DFT results

1. TiWC2 (space group R3m): SevenNet-0 (machine-learned potential) shear modulus (VRH average) 107.7 GPa, Hill-averaged Young's modulus 289.8 GPa, elastic stiffness coefficient c11 454.1 GPa, elastic stiffness coefficient c12 237.7 GPa, elastic stiffness coefficient c13 224.5 GPa, elastic stiffness coefficient c33 540.0 GPa
2. ordered Ga0.6Al0.4P (space group I-4m2): PET-OMat-S (machine-learned potential) average lattice thermal conductivity at 300 K 37.46 W m-1 K-1, phonon thermal conductivity κph in the plane normal to c at 300 K 44.06 W m-1 K-1, κl,avg (300 K, no isotope scattering) 38.37 W m-1 K-1
3. Cr-Ni compound CrNi5 (space group F-43m): SevenNet-0 (machine-learned potential) (remark: not the ground state) polycrystalline longitudinal elastic wave velocity vl 5.459 km s⁻¹, polycrystalline transverse sound velocity 2.679 km s⁻¹, elastic Debye temperature θD 396.1 K
4. TlAsF6 (space group R-3m): HSE06 calculated minimum direct band gap 6.330 eV
5. LiHfNO (space group Pmmn): r2SCAN calculated VBM–CBM gap 2.40 eV
6. CdZn5S4Se2 (space group P3m1): PBEsol elastic Debye temperature θD 294.2 K
7. Sr2AuO2Br (space group R-3m): PBEsol bulk modulus 52 GPa
8. Ta3NbRu2 (space group Amm2): RPA@r²SCAN ΔH_mix relative to Ta2Ru (I4/mmm) and Nb2Ru (I4/mmm) -6.976 meV/atom
9. barium zinc bismuth phosphide (Ba2Zn4Bi3P) (space group C222): HSE06 volume per atom 26.6 Å3/atom
10. Br4I3Cl (space group Imm2): rVV10 bulk modulus 14 GPa
11. yttrium zirconium scandium phosphide (Y2ZrScP2) (space group Immm), (001) in-plane biaxial strain of +1.6%: r2SCAN (remark: without LO-TO splitting) top zone-centre optical mode 262 cm^-1
12. GaGeSb (space group P-3m1): LDA electronic density of states near the Fermi level (within about 0.2 eV) 0.076 states/eV per atom
13. Ca-Ag compound Ca2Ag3 (space group Immm): WC (remark: doubtful: it includes the strain energy of another functional's geometry) formation energy per atom -0.28 eV atom⁻¹
14. Pd2CuSn4 (space group R-3m), -0.8% biaxial strain in the (10-10) plane: r2SCAN frequency of the lowest Γ-point optical mode (negative values denote imaginary frequencies) 50.30 cm^-1
15. MgCdZn2TeS3 (space group Cm): PBEsol volume per atom 23.4 Å3/atom
16. Y3As2Bi (space group P-3m1): PBEsol electronic density of states near the Fermi level (within about 0.2 eV) 0.240 states/eV per atom, shear modulus (VRH average) 42.43 GPa, Hill-averaged Young's modulus 107.0 GPa, elastic stiffness coefficient c11 124.6 GPa, elastic stiffness coefficient c12 38.79 GPa, elastic stiffness coefficient c13 57.69 GPa